DFT results

DFT-r2SCAN gives Pb₅Ge₂Si₃ (Imm2) a heat of formation of 0.30 eV/atom.
SevenNet-l3i5 (machine-learned potential) gives La₂Ni₃Ge (P6̄m2) a heat of formation of -0.53 eV/atom.
optB88-vdW gives Ti₃InB (Pm3̄m) a heat of formation of -0.39 eV/atom.
r2SCAN+rVV10 predicts that RbKIn2PbSn (Imm2) has a heat of formation of -0.31 eV/atom.
DFT-r2SCAN gives Cd₅S₂SeTe₂ (C2/m) a heat of formation of -0.56 eV/atom.
DFT-PBEsol gives Ba₂Y₂O₅ (C2/m) a heat of formation of -3.16 eV/atom.
r2SCAN+D3(BJ)+SOC predicts that MgAcSnBr (R-3m) (remark: doubtful: it includes the strain energy of another functional's geometry) has a heat of formation of -1.25 eV/atom.
DFT-r2SCAN gives NiCu₂ (C2/m) a heat of formation of 0.05 eV/atom.